{"compound": "baddeleyite-type HfO2", "system": "interstitial nitrogen paired with interstitial hydrogen, net magnetization 0 μB (q = +2), 1 μB (q = +1), metastable geometry for q = +1", "method": "HISS", "remark": "one charge is never the lowest (negative U); the host also self-traps holes; such values missed their lab check", "Eem^vert (h⁺ capture, initial q = +1) [eV]": 4.52}
{"compound": "Si-I", "system": "interstitial niobium, μ_tot(q = +1) = 2 μB, μ_tot(q = 0) = 1 μB", "method": "HISS", "remark": "such values missed their lab check", "vertical emission energy for radiative electron capture at charge state +1 [eV]": 0.48, "vertical photoionisation energy for electron release from charge state 0 [eV]": 0.66, "Eem^vert (h⁺ capture, initial q = 0) [eV]": 0.76, "vertical photoionisation energy for hole release from charge state +1 [eV]": 0.94}